Within PBEsol + Boltzmann transport with a constant relaxation time, LaSn (space group Cmcm) (r2SCAN structure, axes c < a < b) (remark: the same calculation in r2SCAN missed its lab check on Hall coefficients for a constant mean free path; so anisotropic that a polycrystal's value can lie far from the mean) is found to have a low-field Hall coefficient R<sub>0</sub> for H ∥ a at T = 295 K of 0.860 ×10⁻¹⁰ m³/C, an ordinary low-field Hall coefficient R<sub>H</sub> for B ∥ b at 295 K (negative for electrons) of 10.4 ×10⁻¹⁰ m³/C, an ordinary part of the weak-field Hall coefficient at 295 K for H//c (R<sub>H</sub> < 0 if electron-like) of 4.48 ×10⁻¹⁰ m³/C and a direction-averaged initial slope dρ_H/dB of the ordinary Hall resistivity at 295 K (negative if electron-like) of 5.24 ×10⁻¹⁰ m³/C.

Within HSE06 on r2SCAN geometries, a Ga atom (neighbours O at 1.87, 1.90, 1.92, 1.93 and 2.25 Å; nearest metal Ga at 3.01 Å; 3.04 Å from the defect) at interstitial H (charge 0; as H on metal; nearest metals Ga at 1.8 Å, Ga at 2.5 Å, Ga at 2.5 Å, Ga at 2.8 Å and Ga at 3.0 Å) in Ga<sub>2</sub>O<sub>3</sub> (amorphous) (remark: a learned potential made the glass; this form is never the stable one in HSE06) is found to have a s-like net spin within the atom's PAW radius of -0.001 electrons, a p-electron spin moment of the atom within its PAW sphere of -0.001 electrons and a d-projected spin population within the atomic PAW sphere of 0.000 electrons.

Within r2SCAN meta-GGA, an O atom (bonded to 1 In and 2 Zn; to 1 In, 1 Ga and 2 Zn without the defect; 3.06 Å from the defect) at an O vacancy (charge +2; the missing O was bonded to 1 In, 1 Ga and 1 Zn; nearest metals In at 2.6 Å, Zn at 2.7 Å, Zn at 2.8 Å, Ga at 2.9 Å and In at 3.1 Å) in amorphous InGaZnO<sub>4</sub> generated with a cooling rate of 270 K/ps (remark: such values missed their lab check; a learned potential made the glass; includes a lasting rearrangement of the glass) is found to have a ¹⁷O quadrupolar coupling constant C_Q of 4.23 MHz and an EFG asymmetry parameter η of 0.72.

In-doped wurtzite AlN with In on 33.3% of cation sites ((0001) film, ε<sub>xx</sub> = ε<sub>yy</sub> = +1%, single SQS cell (Al<sub>32</sub>In<sub>16</sub>N<sub>48</sub>)) was studied in r2SCAN+rVV10 (remark: the same calculation in HSE06 missed its lab check), where its calculated E<sub>g</sub> (counting any defect levels) equals 2.39 eV.

Within r2SCAN meta-GGA, cobalt disilicide (space group Fm-3m) (CaF2 prototype, tensile axis ∥ [100], constant hydrostatic P = 8 GPa, other σ<sub>ij</sub> relaxed, σ = ε = 0 under pressure alone) (remark: run without spin, though a magnetic state lies lower at the highest stress; past the first instability in r2SCAN) is found to have a lateral strain in the [010] direction at 15% elongation of -5.0 %, a lateral strain in the [010] direction at 17.5% elongation of -5.6 %, a lateral strain in the [010] direction at 20% elongation of -6.2 %, a lateral strain in the [010] direction at 22.5% elongation of -6.8 %, a lateral strain in the [010] direction at 25% elongation of -7.2 % and a lateral strain in the [010] direction at 27.5% elongation of -7.6 %.

the aqueous conversion of [FeF4(H2O)2]²⁻ (octahedral, quintet) to [FeF4]²⁻ (tetrahedral, quintet) (balanced by liquid water) was studied in ωB97M-V/SMD//B3LYP-D4 with 12 explicit outer waters and a learned potential's vibrations (remark: not checked against measurements; unsure by about 10 kJ/mol; a structure keeps a stray imaginary mode), where its standard Gibbs energy change at 25 °C equals 1.0 kJ/mol.

The band of the bend of SiH bonded to three Si (4 modes per cell) at the reacting site before the step SiH3* → SiH* + H2(g) (at two bonded surface atoms (Si-SiH3 and Si-H)) on otherwise hydrogen-covered silicon (110) face (simulation cell of 1.3 nm²) was studied in r2SCAN+rVV10, where its ω<sub>harm</sub> (intensity-weighted mean) equals 629 1/cm and its harmonic freq. (deuterated, H → D) equals 470 1/cm.

the gas-phase dissociative ionization e⁻ + SiI(NMe2)3 → Si(NMe2)3⁺ + I + 2 e⁻ was studied in ωB97M-V//ωB97X-D3(BJ) (remark: not checked against measurements), where its thermochemical threshold E<sub>th</sub>(0 K) equals 8.39 eV.

Re on Au's site in Au (space group Fm-3m) was studied in r2SCAN + defect scattering theory (remark: it's magnetic in only some functionals), where its residual resistivity per atomic percent in the dilute limit equals 9.70 μΩ cm per at.%.

Cleavage through a sheet of P on Co sites in the (0001) plane of Co (space group P63/mmc) (4.78 P per nm² or 1 per 4 primitive cells of the plane, neutral cell, cut between atomic planes 1.98 Å apart) was studied in DFT (PBEsol), where its rigid-body separation energy E<sub>sep</sub> at a crack opening of 0.25 Å equals 0.398 J m⁻², its rigid-body separation energy E<sub>sep</sub> at a crack opening of 0.45 Å equals 0.999 J m⁻², its rigid-body separation energy E<sub>sep</sub> at a crack opening of 0.5 Å equals 1.161 J m⁻², its rigid-body separation energy E<sub>sep</sub> at a crack opening of 0.65 Å equals 1.641 J m⁻², its rigid-body separation energy E<sub>sep</sub> at a crack opening of 0.9 Å equals 2.361 J m⁻² and its rigid-body separation energy E<sub>sep</sub> at a crack opening of 1.4 Å equals 3.374 J m⁻².

Within HSE06 + one-dimensional multiphonon theory, As replacing Si in low quartz (silicon(IV) oxide) (net magnetization 1 μB (q = 0), 0 μB (q = -1)) (remark: one charge is never the lowest (negative U); such values missed their lab check badly, and real capture can be far faster) is found to have an electron-capture cross section of the 0 charge state at 300 K, direct multiphonon process of 7.7e-18 cm², an electron-capture cross section of the 0 charge state at 150 K, direct multiphonon process of 2e-18 cm², an electron-capture cross section of the 0 charge state at 450 K, direct multiphonon process of 2.9e-17 cm², an electron capture coefficient C<sub>n</sub> at 300 K by direct multiphonon capture, initial charge state 0 of 1.3e-10 cm³/s and an activation energy of the electron capture cross-section near 300 K, charge state 0 of 0.07 eV.

Within r2SCAN meta-GGA, 4H-SiC (P63mc) with N on 2.78% of the C sites (1.3×10²¹ cm⁻³) (periodic array of neutral dopants, site beside 4 Si (hexagonal), at the undoped r2SCAN lattice, site symmetry 3m) (remark: the same calculation in HSE06 missed its lab check; another form is close in energy, and other methods may prefer it) is found to have a SOC-induced change in the optical effective mass (undoped host, rigid-band approximation, same electron concentration) of 0.0 %.

single Ni atom on suspended single-layer GaSe with one V_Se in the top face was studied in HSE06+rVV10 on r2SCAN+rVV10 geometries (remark: the same calculation in r2SCAN+rVV10 missed its lab check), where its binding energy at the most stable site, relative to the free atom (positive = bound) equals 4.51 eV and its transition-state energy for penetration relative to the free atom equals -2.04 eV.

In-doped Si<sub>3</sub>Ge (P-4m2, 0.694% of Si sites substituted, 2.5×10²⁰ cm⁻³) (ordered alloy, periodic array of neutral dopants, site beside 2 Si and 2 Ge, at the undoped r2SCAN lattice, site symmetry mm2, no spin-orbit coupling) was studied in TASK on r2SCAN geometries (remark: the same calculation in HSE06 missed its lab check; another form is close in energy, and other methods may prefer it), where its optical effective mass of the valence-band holes equals 0.303 m_0 and its unscreened Drude plasma energy equals 1.07 eV.

Within PBEsol ΔSCF on r2SCAN+rVV10 geometries, a C atom (in C5H15N2Si; bonded to 3 H and N; C-N 1.47 Å; one of 2 alike) of reacted SiMe2(NMe2)2 (split into C5H15N2Si (on Mo) and CH3 (on Mo)) on bare Mo(110) slab (θ = 0.89 nm⁻²) (remark: not checked against measurements; other products may be lower) is found to have a binding-energy shift ΔE<sub>B</sub> of the C 1s level from that of C bound to 3 H and N in gaseous (CH3)2Si[N(CH3)2]2 after addition of the adsorbate-free surface's work function φ of -0.68 eV.

Within transition-state theory on HSE06-D3(BJ)//r2SCAN+rVV10, the reaction O-H* + MoCp2H2 → O-MoH(C5H5)2* + H2 (MoCp2H2 = bis(cyclopentadienyl)dihydridomolybdenum) on native copper oxide modeled as Cu<sub>2</sub>O(100) with 5.6 bridging OH nm⁻² (1.43 nm² periodic slab, gas held at 10 Pa) (remark: r2SCAN+rVV10 missed its lab check on sticking probabilities; a higher saddle may lie on the way; an unconfirmed saddle; with estimated vibrations) is found to have a log₁₀ of the net reaction rate per surface site (s⁻¹) at 150 °C, side reactions ignored of -20.4, a log₁₀ of the net reaction rate per surface site (s⁻¹) at 250 °C, side reactions ignored of -16.5, a log₁₀ of the net reaction rate per surface site (s⁻¹) at 350 °C, side reactions ignored of -14.0 and a log₁₀ of the net reaction rate per surface site (s⁻¹) at 450 °C, side reactions ignored of -12.1.